Computed values

WMoIr2O8 (Pmmm); TPSS; mean density of states in a window of roughly ±0.4 eV centred on EF: 0.351 states/eV per atom
Tl8WSSe6 (No. 156); rVV10; mean density of states in a window of roughly ±0.4 eV centred on EF: 0.491 states/eV per atom
ordered WS0.75Te1.25 (No. 6), +1% axial strain in the [010] direction; r2SCAN+D3(BJ); mean density of states in a window of roughly ±0.4 eV centred on EF: 0.226 states/eV per atom; E(ε) − E(0): 1.128 meV per atom; axial stress under uniaxial loading (tensile positive): 1.463 GPa
VTa2NbS8 (Pmmm), -3% biaxial strain in the (001) plane, other dimensions held; r²SCAN; mean density of states in a window of roughly ±0.4 eV centred on EF: 0.430 states/eV per atom; spin polarization near EF: 20.59 %; maximum local spin moment: 1.414 μ_B
ordered NbAs0.25P0.75 (No. 5); r²SCAN; mean density of states in a window of roughly ±0.4 eV centred on EF: 0.227 states/eV per atom
Co3Al2GeO8 (No. 44); GGA-PBEsol (remark: doubtful); mean density of states in a window of roughly ±0.4 eV centred on EF: 0.428 states/eV per atom; spin polarization near EF: -4.75 %
NbMo3Te8 (No. 6); DFT-LDA; mean density of states in a window of roughly ±0.4 eV centred on EF: 0.354 states/eV per atom
Ru5Co (No. 164); r²SCAN; mean density of states in a window of roughly ±0.4 eV centred on EF: 0.882 states/eV per atom; spin polarization near EF: -8.42 %; maximum local spin moment: 1.722 μ_B
BaFe2Al9 (No. 191), -1.5% biaxial strain parallel to (0001), zero out-of-plane strain; GGA-PBE (remark: doubtful); mean density of states in a window of roughly ±0.4 eV centred on EF: 0.525 states/eV per atom
Cu2FeSnSe4 (Fmm2), -2.4% biaxial strain in the (100) plane, other dimensions held; GGA-PBE; mean density of states in a window of roughly ±0.4 eV centred on EF: 0.396 states/eV per atom; maximum local spin moment: 3.038 μ_B; E(ε) − E(0): 11.75 meV per atom; ⟨σ∥⟩ (tension positive): -3.436 GPa
NbWS3Se (No. 12), (100)-plane biaxial strain: +1.5%; GFN1-xTB (tight binding) (remark: doubtful: the cells may differ in a second way, such as a distortion that only some of them made, so their differences needn't come from the stated change); mean density of states in a window of roughly ±0.4 eV centred on EF: 0.578 states/eV per atom; E(ε) − E(0): 4.482 meV per atom
ordered Hf0.25Zr0.25Ti0.5Cr2 (No. 156), fixed HfZrTi2W8 cell; r2SCAN+rVV10 (remark: doubtful); mean density of states in a window of roughly ±0.4 eV centred on EF: 1.408 states/eV per atom; spin polarization near EF: -4.18 %; maximum local spin moment: 3.211 μ_B